Calculated properties

NbCu [R-3m] by PBEsol → average DOS within approximately ±0.2 eV of the Fermi level 0.856 states/eV per atom, average v_F 5.354 10⁵ m/s
Nb3Se4S2, sheet by r2SCAN → average DOS within approximately ±0.2 eV of the Fermi level 0.571 states/eV per atom
Mg3CuS4 [P-6m2] by r2SCAN → average DOS within approximately ±0.2 eV of the Fermi level 0.139 states/eV per atom, electron spin polarization in an energy window around E_F -93.76 %, largest atomic spin magnetic moment 0.426 μ_B
NbWO4 [Cmmm], +3% biaxial strain in the (001) plane, other dimensions held by PW91 → average DOS within approximately ±0.2 eV of the Fermi level 0.534 states/eV per atom
WTi2VSi4 [Pmm2], (001) plane strained biaxially by -2.25% by r2SCAN → average DOS within approximately ±0.2 eV of the Fermi level 0.539 states/eV per atom
RhCo4Ni [Cm] by PBE → average DOS within approximately ±0.2 eV of the Fermi level 1.011 states/eV per atom, electron spin polarization in an energy window around E_F -53.40 %, largest atomic spin magnetic moment 1.757 μ_B
Fe3Mn [Pm-3m] by LDA (remark: doubtful) → average DOS within approximately ±0.2 eV of the Fermi level 1.563 states/eV per atom, average v_F 3.023 10⁵ m/s
SnSi6C3 [Cm] by PW91 → average DOS within approximately ±0.2 eV of the Fermi level 0.210 states/eV per atom
RuNiAl2 [P4/mmm], (001) plane strained biaxially by +1.6% by LAK → average DOS within approximately ±0.2 eV of the Fermi level 0.315 states/eV per atom, average v_F 5.824 10⁵ m/s, elastic strain energy 7.201 meV atom⁻¹, average of the two in-plane principal stresses (tension taken as positive) 5.479 GPa
C1b MnCoSb by revPBE → average DOS within approximately ±0.2 eV of the Fermi level 0.594 states/eV per atom, average v_F 3.266 10⁵ m/s, electron spin polarization in an energy window around E_F 84.37 %, largest atomic spin magnetic moment 3.222 μ_B
Nb3V3As2 [R32], uniaxial strain ε = +1.6% along [11-20] by LDA (remark: doubtful) → average DOS within approximately ±0.2 eV of the Fermi level 0.538 states/eV per atom
Hf2WMoN4 [C2/m] by r2SCAN → average DOS within approximately ±0.2 eV of the Fermi level 0.239 states/eV per atom
VReSe4 [P-6m2], using the MoReSe4 cell parameters by rev-vdW-DF2 → average DOS within approximately ±0.2 eV of the Fermi level 0.907 states/eV per atom, electron spin polarization in an energy window around E_F -13.48 %, largest atomic spin magnetic moment 0.406 μ_B
Pb4C3Ge [R3m] by SCAN → average DOS within approximately ±0.2 eV of the Fermi level 0.208 states/eV per atom
Ba2RuTaO6 [P4/mmm] by PBE (remark: doubtful) → average DOS within approximately ±0.2 eV of the Fermi level 0.286 states/eV per atom, electron spin polarization in an energy window around E_F -37.86 %
MoZr2N3 [P-3m1] by r2SCAN → average DOS within approximately ±0.2 eV of the Fermi level 0.504 states/eV per atom
PbSnPF [Amm2] by rev-vdW-DF2 → average DOS within approximately ±0.2 eV of the Fermi level 0.237 states/eV per atom, average v_F 4.816 10⁵ m/s
Si5C3Ge2 [Imm2] by vdW-DF-cx → average DOS within approximately ±0.2 eV of the Fermi level 0.185 states/eV per atom
TaW [Cmmm], uniaxial strain ε = -3% along [100] by PBEsol → average DOS within approximately ±0.2 eV of the Fermi level 0.662 states/eV per atom, average v_F 7.020 10⁵ m/s, elastic strain energy 13.59 meV atom⁻¹, uniaxial tensile stress (negative in compression) -9.037 GPa
CaHg2Sb2 [I4/mmm], 4 GPa by PBE+D3 → average DOS within approximately ±0.2 eV of the Fermi level 0.499 states/eV per atom
HfCoSi [F-43m] by LDA → average DOS within approximately ±0.2 eV of the Fermi level 1.686 states/eV per atom, average v_F 1.638 10⁵ m/s, electron spin polarization in an energy window around E_F -12.11 %, largest atomic spin magnetic moment 0.292 μ_B
Tl3Pb [P6_3/mmc] by PBE → average DOS within approximately ±0.2 eV of the Fermi level 0.531 states/eV per atom
NiFeSe2 [P-4m2] by rev-vdW-DF2 (remark: not the ground state) → average DOS within approximately ±0.2 eV of the Fermi level 0.877 states/eV per atom, average v_F 2.461 10⁵ m/s, electron spin polarization in an energy window around E_F 49.28 %, largest atomic spin magnetic moment 1.341 μ_B
KLaHfFeO6 [F-43m] by MS2 → average DOS within approximately ±0.2 eV of the Fermi level 0.347 states/eV per atom, electron spin polarization in an energy window around E_F -100 %, largest atomic spin magnetic moment 1.566 μ_B